When Ru2PtAl3 in Cmmm is calculated with LDA, the density of states within about 0.2 eV of the Fermi level is 0.273 states/eV per atom.
We ran PET-OMat-S (machine-learned potential) on orthorhombic ordered In0.8Al0.2As0.6Sb0.4 in Imm2, no. 44 and found that its shear modulus (Hill average) is 23.76 GPa, its Young's modulus (Hill average) is 60.76 GPa, its Poisson's ratio (Hill average) is 0.279, its Vickers hardness (empirical estimate) is 3.588 GPa, its longitudinal speed of sound in a polycrystal is 3.888 km/s and its transverse speed of sound in a polycrystal is 2.154 km/s.
We ran MS-PBEl on orthorhombic ordered Ba0.5Sr0.5PtGe3 in Amm2, no. 38 and found that its density of states within about 0.2 eV of the Fermi level is 0.317 states/eV per atom.
We ran SCAN on rhombohedral ordered HgS0.25Se0.25Te0.5 in R-3m, no. 166 (at 1.5 GPa) and found that its density of states within about 0.2 eV of the Fermi level is 0.562 states/eV per atom.
When rhombohedral intermetallic Sr2ZnAl in R3m, no. 160 is calculated with PET-OMat-S (machine-learned potential), the formation energy is -0.18 eV/atom.
When L12 Ir3Nb is calculated with r2SCAN-L, the density of states within about 0.2 eV of the Fermi level is 0.385 states/eV per atom and the mean Fermi velocity is 6.220 10⁵ m/s.
We ran TASK on trigonal sodium rhodium sulfide NaRhS2 in P-3m1, no. 164 (+2% strain applied along the [11-20] axis) and found that its theoretical band gap is 1.44 eV.
We ran GFN1-xTB (tight binding) on trigonal ordered W0.75Mo0.25S1.25Se0.75 in P3m1, no. 156 (uniaxial [11-20] strain of +1.6%, laterally clamped) (remark: doubtful: it relaxed to a cell whose proportions differ from the given one's by over 8%) and found that its energy relative to the unstrained cell is 2.499 meV/atom and its uniaxial stress, positive in tension is 2.736 GPa.